Calculated properties

Within r²SCAN+rVV10, a surface Ti atom (bonded to 8 Si, and to Cl of the adsorbate; level with the adsorbate-free surface's top heavy atom; one of 3 alike) beside reacted SiMeCl3 (split into CH3Cl2Si (on Si and Ti) and Cl (on Ti)) on clean C54-TiSi$_2$(001) (coverage 0.64 per nm²) (remark: the thin slab distorts; the surface is metastable, as it has a lower form; other products may be lower) is found to have a min. Ti-Si bond distance of 2.59 Å, a d$_{max}$(Ti–Si) of 2.89 Å and a Ti–Cl bond length to the adsorbate of 2.61 Å.